DFT results

r2SCAN + T-matrix and Boltzmann transport predicts that Mn on Mg's site in MgO in Fm-3m (charge +2, 3 unpaired electrons, no free-carrier scattering) (remark: this method missed its lab check on dopants that give free carriers; the defect's scattering is probably a little low; leaves out scattering by the defect's spin or reorientation) has a threshold defect concentration (lowering the lattice thermal conductivity at 300 K by 10%) of 4.9e+19 cm⁻³ and a threshold defect concentration (lowering the lattice thermal conductivity at 300 K by 50%) of 8.9e+20 cm⁻³.

ωB97M-V//ωB97X-D3(BJ) predicts that removal of one neutral chlorine atom from gaseous BiOCl⁻ to leave BiO⁻ (remark: not checked against measurements) has a dissociation energy at 0 K of 3.72 eV.

r2SCAN gives an O atom (neighbours Ga at 1.82 Å (which has 4 O), In at 2.10 Å (3 O), In at 2.13 Å (5 O); 2.24 Å from the defect) at an O vacancy holding one H (charge -1; as H on metal; the missing O was bonded to 2 In and 1 Ga; nearest metals Ga at 1.7 Å, In at 2.3 Å, In at 2.4 Å, Ga at 3.1 Å and In at 3.2 Å) in amorphous In-Ga-O with In:Ga = 1:1 (remark: not checked against measurements; a learned potential made the glass; metals trap two of the electrons, and in HSE06 such forms are almost never as stable as charge +1; without the cell's charged background, about 0.2 eV higher per unit of positive charge; with the core hole its sign may differ) an initial-state O 1s binding-energy shift (relative to its element's mean in the defect-free film) of -0.54 eV and an initial-state O 1s binding-energy shift (relative to the same atom without the defect) of -0.36 eV.

ωB97X-D3(BJ) predicts that the transition state of the gas-phase addition MoO2F2 + N2H4 → MoO(NH2NH)(OH)F2 (singlet path) has a H-N distance (breaking bond) of 1.34 Å, a H-N Mayer bond order (breaking bond) of 0.37, a Mo-N distance (forming bond) of 2.14 Å, a Mo-N Mayer bond order (forming bond) of 0.93, a H-O distance (forming bond) of 1.17 Å and a H-O Mayer bond order (forming bond) of 0.55.

rev-vdW-DF2 predicts that Al(NMe2)3 adsorbed on bare W(110) (coverage 0.88 per nm², intact) has a shortest bond from adsorbate Al to surface W of 2.67 Å.

r2SCAN+rVV10 predicts that AlN(10-10) from a bare start, with 4.3 N per nm² substituted, each by 3 F (0.93 nm² surface cell) (remark: a rebuilt layer, which a real surface needn't reach) has a highest occupied level of the slab's upper half (relative to vacuum) of -7.46 eV and a lowest unoccupied level of the slab's upper half (relative to vacuum) of -3.19 eV.

PBE0-D3(BJ) gives the gas-phase reaction Co(iPr-amd)2 → Co(iPr-amd) + iPr-amd (iPr-amd: N,N'-diisopropylacetamidinato) (remark: not checked against measurements) a bond dissociation enthalpy at 298 K of 408.5 kJ/mol and a reaction entropy at 298 K and 1 bar of 202 J/(mol K).

transition-state theory on r2SCAN+rVV10 gives a ruthenium adatom on niobium (110) (remark: this method missed its lab check on barriers) a rate per path of hopping in the easiest direction (25 °C) of 6800 s⁻¹, a rate per path of hopping in the easiest direction (100 °C) of 310000 s⁻¹, a rate per path of hopping in the easiest direction (250 °C) of 2.5e+07 s⁻¹ and a rate per path of hopping in the easiest direction (400 °C) of 2.8e+08 s⁻¹.

r2SCAN+rVV10 gives a vacuum-separated HfO<sub>2</sub> (111) slab containing 5 cation planes and constructed from the non-centrosymmetric orthorhombic structure (space group Pca2_1) (polar axis [001], H<sub>2</sub>O-covered surfaces (1 H<sub>2</sub>O/45 Å² each)) (remark: not checked against measurements) a spacing between cation layers 1 and 2 (counted from the polarization's positive face) of 2.903 Å, a spacing between cation layers 2 and 3 (counted from the polarization's positive face) of 2.966 Å, a spacing between cation layers 3 and 4 (counted from the polarization's positive face) of 2.970 Å and a spacing between cation layers 4 and 5 (counted from the polarization's positive face) of 2.953 Å.

transition-state theory on r2SCAN+rVV10 predicts that the reaction N-H* + RuO4 → N-RuO3(OH)* on TiN(111) surface with 1 ML of NH at the lattice positions of the next N layer (in-plane cell area 0.93 nm², pressure of the gas 10 Pa) (remark: this method missed its lab check on sticking probabilities; a structure isn't fully relaxed; includes a rearrangement of the surface; other bonds change too; the product can fall back, so it assumes a further step that takes 1 s) has a log10 of the net rate per site in s⁻¹, ignoring competing reactions (150 °C) of 3.7, a log10 of the net rate per site in s⁻¹, ignoring competing reactions (250 °C) of 3.0, a log10 of the net rate per site in s⁻¹, ignoring competing reactions (350 °C) of 2.4 and a log10 of the net rate per site in s⁻¹, ignoring competing reactions (450 °C) of 2.0.

ωB97M-V/SMD//B3LYP-D4 gives the second transition state in the aqueous cleavage of the Ta-O bond of TaO(OH)2-OTaO(OH)2 (a cluster model of Ta2O5) by acetic acid (3 further explicit waters, etchant at 1 mol/L, a path on which the metal first binds the new group; at this point: H transfer) a Ta-O Wiberg bond order (bond to the leaving group) of 0.51, an intrinsic atomic orbital charge on the central Ta of 1.99 e and an intrinsic atomic orbital charge on the leaving O of -0.84 e.

r2SCAN+rVV10 predicts that atomic N adsorbed on bare Si0.5Ge0.5(100), with buckled dimers (p(2×2)) (areal density of adsorbates: 0.82 nm⁻²) (remark: the gap nearly closes, so it's sensitive to the cell and method; one random arrangement of the alloy; a bond of the surface opens) has a shortest bond from adsorbate N to surface Si of 1.71 Å.